amorphous indium zinc oxide (In:Zn = 1:1 in atomic ratio) with interstitial hydrogen, -1 charge state, OH with O bonded to In×3 (2.25/2.31/2.50 Å), d(H···O) = 2.19 Å to the next O / r²SCAN (remark: a learned potential made the glass; this method's wavenumbers just missed their lab check) / harmonic O-H stretch wavenumber 3607 cm-1 / O-H bond length 0.973 Å / Bader charge of H 0.56 e
amorphous indium gallium oxide (In:Ga = 2:1 in atomic ratio) with interstitial hydrogen, q = +1, hydroxyl site: O coordinated by Ga (1.89 Å), In (2.33 Å), In (2.35 Å), next O 1.64 Å away from H / r²SCAN (remark: a learned potential made the glass; this method's wavenumbers just missed their lab check) / harmonic O-H stretch wavenumber 2993 cm-1 / O-H bond length 1.003 Å / Bader charge of H 0.62 e